| formula | space group | system | functional | result |
|---|---|---|---|---|
| Al2Ga2NP3 | #156 | +3% axial strain along [0001] at fixed cross-section | GFN1-xTB (tight binding) | energy relative to the unstrained cell 7.466 meV/atom; uniaxial stress, positive in tension 3.897 GPa |
| Mo3Ir2NiSi3 | P3m1 | - | r2SCAN | formation energy -0.01 eV/atom |
| SSeV | #6 | ferromagnetic | v2-sregTM | density of states within about 0.4 eV of the Fermi level 0.463 states/eV per atom; spin polarisation near the Fermi level -9.78 %; largest spin moment on one atom 0.827 μB |
| MoNbReSe8W | #25 | under biaxial strain of +1.5% in the (010) plane | HSE06+D3(BJ) | density of states within about 0.4 eV of the Fermi level 0.258 states/eV per atom; energy relative to the unstrained cell 5.398 meV/atom; mean in-plane stress, positive in tension 3.086 GPa |
| C12H14N4O6Hg | #2 | - | rVV10 | computed smallest direct gap 2.237 eV |
| AlNbO4 | #18 | under biaxial strain of +1% in the (100) plane | SevenNet-l3i5 (machine-learned potential) | energy relative to the unstrained cell 1.949 meV/atom; mean in-plane stress, positive in tension 2.951 GPa |
| As2Mn6Ni | #189 | - | SevenNet-l3i5 (machine-learned potential) | formation energy -0.04 eV/atom |
| CSn | #160 | - | PET-MAD-S 1.6 (machine-learned potential) | volume 16.1 Å³/atom |